First-principles data

According to r2SCAN meta-GGA, K3VO3S in P21/m, No. 11 has a share of O p in the valence edge of 20 %. At the r²SCAN+rVV10 level, MnP4 in C2/c, No. 15 shows a formation energy of -0.35 eV per atom. At the r2SCAN meta-GGA level, AgNi2F6 in P21/c, No. 14 shows a largest altermagnetic splitting of 0.16 eV, a mean altermagnetic splitting of 0.022 eV and a lead of the best altermagnetic order over the best other of 6.8 meV per magnetic atom. At the r²SCAN+rVV10 level, PbBeO2 in C2221, No. 20 shows a calculated band gap of 2.42 eV. At the r²SCAN+rVV10 level, EuBiGeO6 in P312, No. 149 shows a largest atomic moment of 5.97 μB, a magnetisation of 0.59 T and a lead of parallel spins over the best other order of 2 meV per magnetic atom. At the r²SCAN+U level, AlVO4 in C2221 shows a density of 1.98 g/cm³ and an energy above competing phases of 40 meV/atom. At the r²SCAN+D4 level, Nb2Br5Cl3 in Cc shows a net magnetic moment of 0.00 μB per atom. At the rev-vdW-DF2 level, NdBiO2Br2 in P4mm, No. 99 (remark: 4f moments left out) shows a net magnetic moment of 0.00 μB per atom. According to r2SCAN meta-GGA, Fe3AlO6 in R3m, No. 160 has a largest atomic moment of 3.80 μB, a magnetisation of 0.57 T and a lead of parallel spins over the best other order of -219.6 meV per magnetic atom. According to r²SCAN+U, Mn2SiO4 in Fddd, No. 70 has a calculated least direct gap of 2.76 eV. According to r²SCAN+rVV10, Li2VO2 in P-3m1 has a density of 3.76 g/cm³, an energy above competing phases of 108 meV/atom and a cohesive energy of 4.87 eV/atom. According to r2SCAN meta-GGA, Cr8As3P in P4mm, No. 99 has a formation energy of -0.23 eV per atom. According to r²SCAN+rVV10, Rb2NaTaS4 in I-42m, No. 121 has a volume of 28.1 Å³ per atom. According to r²SCAN+U, Mn3Ge2O8 in C2, No. 5 has a volume of 10.7 Å³ per atom. At the r²SCAN+rVV10 level, Bi2O2Se in Pnma, No. 62 shows a net magnetic moment of 0.00 μB per atom. At the r2SCAN meta-GGA level, K3W2Cl9 in R32, No. 155 shows a formation energy of -1.51 eV per atom. As measured, K3W2Cl9 (P63/m) has a formation enthalpy of -2355 kJ/mol (298 K, combustion and solution calorimetry). At the r2SCAN meta-GGA level, Ce3Ga in Pm-3m shows a density of 7.84 g/cm³, a cohesive energy of 4.02 eV/atom and a states at Fermi level of 1.59 per eV per atom. According to r²SCAN+U, La2MnAlO6 in C2/m, No. 12 has a largest atomic moment of 3.30 μB, a magnetisation of 0.00 T and a lead of parallel spins over the best other order of -3.8 meV per magnetic atom. According to HSE06 hybrid DFT, NaLiLu2O4 in Cccm, No. 66 has a calculated band gap of 5.80 eV. At the r²SCAN+rVV10 level, UNBr in P4/nmm, No. 129 shows a shear modulus of 38 GPa and a Young's modulus of 91 GPa. According to r²SCAN+rVV10, PdPtS2 in Pmmm, No. 47 has a formation energy of -0.48 eV per atom. At the r2SCAN meta-GGA level, YMn3O6 in Pban, No. 50 shows a calculated least direct gap of 0.65 eV. At the r²SCAN+U level, KTl2CrO4 in Imm2 shows a formation energy of -1.52 eV per atom. At the r2SCAN meta-GGA level, K3AgSnS4 in P2/c, No. 13 shows a volume of 30.7 Å³ per atom. At the DFT (PBE) level, L21 LaCu2In (ISPIN = 1) shows a shear modulus of 23 GPa and a Young's modulus of 64 GPa. According to r2SCAN meta-GGA, ScPdCuAu in P4/nmm, No. 129 has a density of 10.65 g/cm³, an energy above competing phases of 83 meV/atom, a cohesive energy of 4.45 eV/atom and a states at Fermi level of 0.26 per eV per atom. According to r2SCAN meta-GGA, Th2Pt5In4 in P3m1, No. 156 has a formation energy of -0.89 eV per atom. At the r2SCAN meta-GGA level, Rb2CaPbO4 in C2/m, No. 12 shows a net magnetic moment of 0.00 μB per atom. At the DFT (PBE) level, Ta2AlB6 in P6/mmm shows a density of 9.24 g/cm³, a cohesive energy of 6.80 eV/atom and a states at Fermi level of 0.27 per eV per atom. According to r²SCAN+rVV10, SrCuScSe3 in Cmcm has a formation energy of -1.71 eV per atom. At the r²SCAN+rVV10 level, Mg3BeSe4 in P-43m, No. 215 shows a density of 3.50 g/cm³, an energy above competing phases of 65 meV/atom and a cohesive energy of 3.79 eV/atom. At the r2SCAN meta-GGA level, V2NiAl7 in I4/mmm shows a bulk modulus of 137 GPa.